Simulation summary

With HSE06, we obtain for K2Lu4TaNbO12 (space group Cm) a formation energy per atom of -3.1 eV/atom.